Simulation summary

AgW<sub>5</sub> (Cmmm), -1% (001) biaxial strain
functional: PBEsol
atomic volume: 16 A^3/atom

CaSrO<sub>4</sub> (C2)
functional: r2SCAN
remark: without LO-TO splitting
highest-frequency Γ mode without LO–TO splitting: 887 cm^-1

GaCd<sub>2</sub>CuSe<sub>4</sub> (I-4), -1.2% (110) biaxial strain
functional: PBEsol
wavenumber of the lowest-lying optical phonon at the Brillouin zone centre (negative if imaginary): 44.27 cm^-1

Mn<sub>8</sub>BC<sub>3</sub> (P422)
functional: r2SCAN
atomic volume: 8 A^3/atom

ordered In0.5Ga0.25Al0.25P (I-4)
functional: r2SCAN+SOC
formation energy: -0.5 eV per atom

MoSiGe (P3<sub>2</sub>12)
functional: MACE-MPA-0 (machine-learned potential)
bulk modulus: 208 GPa

KSe<sub>4</sub>S<sub>4</sub> (I-4)
functional: PBEsol
remark: doubtful: it relaxed to a cell whose proportions differ from the given one's by over 8%
atomic volume: 31 A^3/atom

Sn<sub>2</sub>MgBeSb<sub>4</sub> (I-42m)
functional: rVV10
atomic volume: 32 A^3/atom

monoclinic Cu2GeS3 (Cc), -0.8% uniaxial strain along [001]
functional: PET-MAD-S 1.6 (machine-learned potential)
wavenumber of the lowest-lying optical phonon at the Brillouin zone centre (negative if imaginary): 60.47 cm^-1

Sn<sub>3</sub>Ge<sub>3</sub>Se<sub>2</sub>Te<sub>4</sub> (Cm), external pressure of 4.5 GPa
functional: rVV10
remark: without LO-TO splitting
highest-frequency Γ mode without LO–TO splitting: 168 cm^-1

InRh<sub>2</sub>Fe (P4/mmm), external pressure of 9 GPa
functional: r2SCAN
length of lattice vector a: 3.049 angstrom
c: 6.159 angstrom
theoretical density: 10.92 g/cc
mean nearest-neighbour distance: 2.613 angstrom
min. In–1NN distance: 2.726 angstrom
longest In–X distance (X = first-shell neighbor): 3.079 angstrom

orthorhombic SnAg<sub>3</sub>, +2% (001) biaxial strain
functional: r2SCAN
remark: doubtful
E<sub>strain</sub>: 4.985 meV/atom

AlNiP (F-43m)
functional: HSE06
calculated band gap: 0.0 eV

Ti3SeO5 (P31m)
functional: rVV10
formation energy: -2.7 eV per atom

HfSn2Te6 (P-3m1), +2% biaxial strain in the (0001) plane
functional: rVV10
wavenumber of the lowest-lying optical phonon at the Brillouin zone centre (negative if imaginary): 12.97 cm^-1

Sc<sub>3</sub>MgC (Pm-3m)
functional: r2SCAN
D(E) averaged from about 0.2 eV below to about 0.2 eV above E<sub>F</sub>: 1.005 states/eV per atom
isotropic shear modulus μ (Hill approximation): 52.85 GPa
isotropic Young's modulus in the Voigt–Reuss–Hill (VRH) scheme: 132.3 GPa
C11: 135.1 GPa
C12: 65.57 GPa
C44: 70.00 GPa